Computed values

crystal & symmetry & system & functional & remark & V/N [A^3/atom] \\
\hline
TiPtCuAl & #216 & - & MACE-MPA-0 (machine-learned potential) & - & 14.6 \\
Hf₃PtCu₂ & #123 & - & TM & doubtful: the cell isn't fully relaxed & 16.8 \\
CsCl-type CoSi & #221 & uniaxially strained by +1% along [001] & PET-OMat-S (machine-learned potential) & - & 10.8 \\
NbZr₂S₃Te₃ & #8 & - & HSE06+D3(BJ) & - & 23.3 \\
Ba₂SrH₃O₃Br₃ & #146 & - & r2SCAN+D4 & - & 21.0 \\
Mo₃Si₂ & #127 & - & PBEsol & - & 14.1 \\
Y₂IrSi & #38 & uniaxially strained by +1% along [001] & r2SCAN+SOC & - & 22.1 \\
TaPd2Al & P4/mmm & +2% biaxial strain in the (001) plane & r2SCAN & - & 15.3 \\
V₆Mo₃AlZn₂ & #71 & - & PBEsol & - & 13.7 \\
ZrTaNb₂ & #225 & - & SCAN & - & 18.9 \\
CaGa₆ & #123 & - & PBEsol & - & 19.5 \\
CrCuTe4 & P2/m & -3% biaxial strain in the (100) plane & MACE-MPA-0 (machine-learned potential) & - & 25.8 \\
CoMoN₂ & #186 & - & PBEsol & - & 9.6 \\
SrCa₅O₆ & #12 & - & r2SCAN & - & 14.3 \\
BaSrCu₂Sb₂ & #44 & - & HISS & - & 27.9 \\
BeSiBi₂ & #122 & - & HSE06 & - & 26.9 \\